At the PBEsol level, Rh₃W (I4/mmm) (under 5 GPa) shows a near-Fermi-level density of states (DOS, window half-width ≈ 0.2 eV) of 1.014 states/eV per atom and an average v_F of 3.353 10⁵ m/s.
At the r2SCAN level, HfNbO₄ (I4̄m2) (under 12 GPa) shows a near-Fermi-level density of states (DOS, window half-width ≈ 0.2 eV) of 0.680 states/eV per atom, an orientationally averaged unscreened plasma frequency of 2.501 eV, a bare in-plane plasma frequency ω_p,ab of 2.921 eV, a Drude ħω_p (c-axis component) of 1.301 eV, a ⟨ρλ⟩ (orientational average) of 16.66 10⁻¹⁶ Ω m² and a bulk resistivity × MFP, basal plane of 12.73 10⁻¹⁶ Ω m².
At the r2SCAN+SOC level, TiZrCu2 (P4mm) (on the lattice of HfZrCu2) shows a near-Fermi-level density of states (DOS, window half-width ≈ 0.2 eV) of 0.664 states/eV per atom and an average v_F of 3.818 10⁵ m/s.
At the optB86b-vdW level, CGaY₂ (R3̄m) shows a near-Fermi-level density of states (DOS, window half-width ≈ 0.2 eV) of 0.863 states/eV per atom and an average v_F of 2.985 10⁵ m/s.
According to PBEsol+SOC, Ir₂Ta (Cmcm) has a near-Fermi-level density of states (DOS, window half-width ≈ 0.2 eV) of 0.753 states/eV per atom.
At the HSE06 level, CoFeNi (Imm2) shows a near-Fermi-level density of states (DOS, window half-width ≈ 0.2 eV) of 0.389 states/eV per atom, a DOS spin polarization near E_F of -44.62 % and a largest local spin magnetic moment μ_spin of 3.315 μ_B.
According to PBEsol, Sc₂SnTe₄ (Cmmm) has a near-Fermi-level density of states (DOS, window half-width ≈ 0.2 eV) of 0.426 states/eV per atom, a Voigt–Reuss–Hill shear modulus of 25.78 GPa, an isotropic Young's modulus in the Voigt–Reuss–Hill (VRH) scheme of 65.38 GPa, a Poisson's ratio ν_H in the Hill approximation of 0.268, a longitudinal sound velocity v_l (polycrystalline) of 3.682 km s⁻¹ and a polycrystalline transverse sound velocity of 2.072 km s⁻¹.
At the PBEsol level, HfIr₂Sc₂ (P3̄m1) (+0.75% strain applied along the [112̄0] axis) shows a near-Fermi-level density of states (DOS, window half-width ≈ 0.2 eV) of 0.588 states/eV per atom, a strain-induced change in total energy of 0.500 meV per atom and a σ (uniaxial, tension positive) of 1.090 GPa.
At the PBEsol level, Mo₅Ta₃ (C2) shows a near-Fermi-level density of states (DOS, window half-width ≈ 0.2 eV) of 0.510 states/eV per atom, a Voigt–Reuss–Hill shear modulus of 106.0 GPa, an isotropic Young's modulus in the Voigt–Reuss–Hill (VRH) scheme of 279.3 GPa, a Poisson's ratio ν_H in the Hill approximation of 0.317, a longitudinal sound velocity v_l (polycrystalline) of 5.480 km s⁻¹ and a polycrystalline transverse sound velocity of 2.834 km s⁻¹.
At the r2SCAN level, ordered ScTe₀.₅Se₀.₅ (P6̄m2) shows a near-Fermi-level density of states (DOS, window half-width ≈ 0.2 eV) of 0.645 states/eV per atom, an average v_F of 3.042 10⁵ m/s, an orientationally averaged unscreened plasma frequency of 2.771 eV, a bare in-plane plasma frequency ω_p,ab of 2.628 eV, a Drude ħω_p (c-axis component) of 3.036 eV and a ⟨ρλ⟩ (orientational average) of 23.62 10⁻¹⁶ Ω m².
According to LDA, Y4InAl (P-6m2) has a near-Fermi-level density of states (DOS, window half-width ≈ 0.2 eV) of 1.379 states/eV per atom.
At the r2SCAN level, PRu₂SiSr (I4mm) shows a near-Fermi-level density of states (DOS, window half-width ≈ 0.2 eV) of 0.425 states/eV per atom, an orientationally averaged unscreened plasma frequency of 4.079 eV, a bare in-plane plasma frequency ω_p,ab of 3.778 eV, a Drude ħω_p (c-axis component) of 4.623 eV, a ⟨ρλ⟩ (orientational average) of 16.12 10⁻¹⁶ Ω m² and a bulk resistivity × MFP, basal plane of 18.39 10⁻¹⁶ Ω m².